{"compound": "MoCu3", "space_group": "P4/mmm", "method": "PBEsol", "volume [Å³/atom]": 12}
{"compound": "Pd2AuLa", "space_group": "R3m, no. 160", "method": "BLYP", "remark": "doubtful: it includes the strain energy of another functional's geometry", "formation energy [eV/atom]": -0.7}